a mean-field microkinetic model on rev-vdW-DF2 (worse than guessing on published processes) run on thermal-mode ALD Ru on Ru(0001) (precursor: Ru(1,3-CHD)(CO)₃, co-reactant: HCHO), doses: 10 Pa for 2 s then 100 Pa for 10 s, with 5 s purges, chd: 1,3-cyclohexadiene (remark: this model missed its lab check; the model has no sink for the precursor's carbon, so any that stays limits growth; by-products leave only because the model's crowding weakens their binding; unlimited, CVD-like growth from an endless supply of gas, with solid C favoured) finished: net Ru gain per ALD cycle at a substrate temperature of 100 °C = 0.80 atoms/nm², net Ru gain per ALD cycle at a substrate temperature of 200 °C = 840 atoms/nm²
a mean-field microkinetic model on rev-vdW-DF2 (worse than guessing on published processes) run on thermal atomic layer deposition of RuSi from sequential pulses of [RuCl₂(CO)₃]2 and then Si₂H₆ on the Ru/Si-terminated (110) surface of CsCl-type RuSi, doses: 10 Pa for 2 s then 100 Pa for 10 s, with 5 s purges (remark: this model missed its lab check; growth from the precursor alone may be false; the model has no sink for the precursor's carbon, so any that stays limits growth; some by-products' volatility is assumed; self-limited growth, off the film's composition, with solid SiC favoured) finished: net Ru gain per ALD cycle at a substrate temperature of 100 °C = 0.84 atoms/nm², net Si gain per ALD cycle at a substrate temperature of 100 °C = 1.3 atoms/nm²